With DFT (PBE), we obtain for the ordered In<sub>0.2</sub>Ga<sub>0.8</sub>As(11-20) surface in No. 160 (6.2 Å thick) a mean distance to the nearest neighbour of 2.497 Å, a distance between the film's outermost nuclei of 4.934 Å and a shortest distance between two atoms of 2.461 Å.

With GFN1-xTB (tight binding), we obtain for neutral interstitial W in TaW<sub>3</sub>Se<sub>8</sub> in No. 25 (simulation box of 24 atoms) a density of states within about 0.4 eV of the Fermi level of 0.309 states/eV per atom.

With SevenNet-l3i5 (machine-learned potential), we obtain for ordered CuGa<sub>0.5</sub>Al<sub>0.5</sub>O<sub>2</sub> in No. 164 a shear modulus (Hill average) of 64.07 GPa, a Young's modulus (Hill average) of 170.1 GPa, an elastic constant C11 of 239.1 GPa, an elastic constant C12 of 80.39 GPa, an elastic constant C13 of 106.0 GPa and an elastic constant C33 of 508.6 GPa.

Calculations on a neutral Mg vacancy in MgTe in Fm-3m (54-atom cell, Te-rich) with DFT-LDA (remark: doubtful: it includes the strain energy of another functional's geometry) yield a formation energy of 1.2 eV.

With DFT (PBEsol), we obtain for ordered GeSe<sub>0.5</sub>S<sub>1.5</sub> in No. 1 a calculated band gap of 1.9 eV.

With DFT (PBE), we obtain for B substituting for Si (site 2 of 5) in CSi5 in P3m1 (1 in 20) a density of states within about 0.4 eV of the Fermi level of 0.112 states/eV per atom.

With DFT (PBEsol), we obtain for the (110) facet of orthorhombic tridymite (SiO<sub>2</sub>) in No. 20 (4.4 Å thick) an ionization energy of 8.4 eV. In the lab, SiO2 (amorphous) shows an ionisation energy of 9.4 eV.

With HSE06@PBE, we obtain for neutral interstitial O in ordered Ge<sub>0.25</sub>Si<sub>0.75</sub>O<sub>2</sub> in No. 10 (simulation box of 48 atoms) a calculated widest gap near the Fermi level of 5.318 eV and a calculated gap between filled and empty levels of 5.318 eV.

With PBE+D3(BJ), we obtain for a sheet of TaMoS4 in C2/m (1 layer) a cleavage energy of 0.6 J/m².

With PET-OMAD-S+D3(BJ) (machine-learned potential), we obtain for Hf2Sn2Se3S5 in Cm a formation energy of -1.0 eV per atom.

With DFT (PBEsol), we obtain for Pd<sub>3</sub>PtAl<sub>3</sub>Ge in No. 146 a formation energy of -0.8 eV per atom.

With DFT (PBEsol), we obtain for Cu<sub>3</sub>Al<sub>2</sub> in No. 12 a lattice constant a of 8.636 Å, a lattice constant b of 2.960 Å, a lattice constant c of 6.312 Å, a density of 6.392 g/cm³, a mean distance to the nearest neighbour of 2.524 Å and a β of the conventional cell of 128.0 °. Experimentally, Cu3Al2 (δ) has a density of 6.25 g/cm³.

With PW91, we obtain for HgMgZn<sub>4</sub>S<sub>4</sub>Se<sub>2</sub> in No. 8 a hole mass (harmonic mean over directions) of 0.442 m_e.

Calculations on B2 RhAl in No. 221 with DFT (PBEsol) yield a density of states within about 0.4 eV of the Fermi level of 0.326 states/eV per atom, a shear modulus (Hill average) of 105.0 GPa, a Young's modulus (Hill average) of 270.4 GPa, an elastic constant C11 of 330.3 GPa, an elastic constant C12 of 153.7 GPa and an elastic constant C44 of 117.8 GPa.

With DFT (PBEsol), we obtain for the (001) surface of HfTiSi in Cmcm (6.4 Å film) a density of states within about 0.2 eV of the Fermi level of 1.329 states/eV per atom.

With DFT (PBEsol), we obtain for AlGaO3 in R-3 a volume of 9 Å³ per atom.